Calculated properties

We ran DLPNO-CCSD(T)/CBS//B3LYP-D4 plus ωB97M-V/SMD solvation on the aqueous reaction Si(CH3)2(OSiH3)(CH2CH3) + HF → SiF(CH3)2(CH2CH3) + SiH3(OH) (undissociated molecules at 1 mol/L in pure water, no explicit solvent) (remark: checked against only a few measurements; the continuum hydrates HF too weakly) and found that its Gibbs free energy of reaction at 25 °C is -32.9 kJ/mol.

We ran PBE0-D3(BJ)/SMD//B3LYP-D4 on the aq. reaction producing H$_{2}$S + Cd(OH)$_{2}$(H$_{2}$O)$_{2}$ from H$_{2}$O + Cd(OH)(SH)(H$_{2}$O)$_{2}$ (in pure water, 1 M undissociated molecules, continuum solvation only) (remark: checked against only a few measurements) and found that its Gibbs free energy of reaction at 25 °C is 75.3 kJ/mol.

We ran LC-ωPBE-D3(BJ)/SMD//B3LYP-D4 on the aqueous [SiF$_{3}$(SiH$_{2}$BH$_{3}$)]⁻ → [SiH$_{3}$(BH$_{3}$)]⁻ conversion by HF with release of SiF$_{4}$ (in pure water, 1 M undissociated molecules, continuum solvation only) (remark: checked against only a few measurements; the continuum hydrates HF too weakly; continuum solvation is poor at so high a charge) and found that its Gibbs free energy of reaction at 25 °C is -93.1 kJ/mol.

We ran LC-ωPBE-D3(BJ)/SMD//B3LYP-D4 on HCl + Si(OH)$_{3}$(OIn(OH)$_{2}$(H$_{2}$O)) → Si(OH)$_{4}$ + InCl(OH)$_{2}$(H$_{2}$O) (in water) (in pure water, 1 M undissociated molecules, continuum solvation only) (remark: checked against only a few measurements) and found that its Gibbs free energy of reaction at 25 °C is -74.0 kJ/mol.